DFT results

With PBEsol, we obtain for Mg4SnSe5 (space group Immm) a formation energy from the elements of -1.06 eV atom⁻¹.
Calculations on orthorhombic CuV2S4 (space group No. 44) (at 5 gigapascals) with r²SCAN yield a unit-cell edge length a of 3.131 Å, a b of 14.04 Å, a unit-cell edge length c of 5.433 Å, a crystallographic density Dx of 4.084 g/cm³, a nearest-neighbor distance averaged over all atoms of 2.217 Å and a smallest first-neighbour distance of sulfur of 2.089 Å. Measurements on CuV2S4 (spinel, Fd-3m) at ambient pressure find a density of 4.12 g/cm³ (X-ray density).
Calculations on EuAgSeF (space group P4/nmm) (+2% uniaxial strain along [110]) with PET-OMat-S (machine-learned potential) yield an E_strained − E_unstrained of 1.544 meV per atom and a σ_uniaxial (tensile > 0) of 1.185 GPa.
Calculations on triclinic Bi2Mg3CaN6 (space group No. 1) with r²SCAN (remark: doubtful) yield an orientationally averaged effective hole mass (harmonic average) of 2.686 mₑ.
Calculations on cubic Al2RuTi (space group No. 216) (at 8 gigapascals) with MS2 yield a volume of 13.7 Å3/atom.
With PBEsol, we obtain for trigonal Na2KCsTe2 (space group No. 164) a formation energy from the elements of -0.98 eV atom⁻¹.
With r²SCAN, we obtain for tetragonal FeCu2Br4 (space group No. 121) a formation energy from the elements of -0.60 eV atom⁻¹.
Calculations on tetragonal AuAgTi4Zr6 (space group No. 139) with WC yield an electronic density of states near the Fermi level (within about 0.4 eV) of 1.183 states/eV per atom.